First-principles data

LiNi5Sn3 (space group #182), (10-10) surface by DFT-r2SCAN (remark: on (10−10), with the saddle 0.23 eV below the gas) -> r2SCAN CO2(g) dissociative chemisorption barrier 0.00 eV
Co7Mg4P6 (space group #229), (111) surface by DFT-r2SCAN (remark: on (111), with the saddle 0.10 eV below the gas) -> r2SCAN CO2(g) dissociative chemisorption barrier 0.00 eV